Computed values

PBE predicts that LuScTa2O8 (P2, #3) (+0.75% uniaxial deformation along [001]) (remark: doubtful) has a mean electron mass of 2.06 m_e.

GLLB-SC gives ordered Ga0.5Al0.5P (Pmc21, #26) ([010], [001] shear strain component = +3.38%) a mean electron mass of 0.32 m_e.

PBEsol predicts that Cs2Sn2Cl3Br3 (Pmm2, #25) (remark: doubtful: the result may have an error that comes from the set-up or the analysis) has a mean electron mass of 0.21 m_e.

PBEsol gives Ba2ZrPbO6 (Fm-3m, #225) a mean electron mass of 0.36 m_e.

LAK predicts that a two-dimensional crystal of AgInI2 (+1.6% uniaxial strain along the shortest lattice vector, other dimensions fixed) (remark: doubtful: the k-points may have missed a band edge, or a crossing of bands) has a mean electron mass of 0.54 m_e.

rev-vdW-DF2 predicts that ordered W0.5Mo0.5Se2 (P-6m2, #187) has a mean electron mass of 0.53 m_e.

LDA predicts that tetragonal Ru2Ge3 (under biaxial strain of +1.5% in the (001) plane) (remark: doubtful: the gap is so narrow that the bands may be inverted) has a mean electron mass of 2.08 m_e.

PBEsol gives B3NP2 (P3m1, #156) (+1.5% uniaxial deformation along [11-20]) (remark: doubtful) a mean electron mass of 0.29 m_e.

PBE predicts that PbGe2SiO8 (C2) has a mean electron mass of 0.68 m_e.

r²SCAN gives ordered Sn0.75Ge0.25Se (Imma, #74) a mean electron mass of 0.14 m_e.

PBE gives ordered Ge1.5Si1.5N4 (Imm2, #44) (under biaxial strain of +2% in the (001) plane, other dimensions fixed) a mean electron mass of 0.39 m_e.

LAK gives TiWO5 (I4mm, #107) (remark: doubtful) a mean electron mass of 0.43 m_e.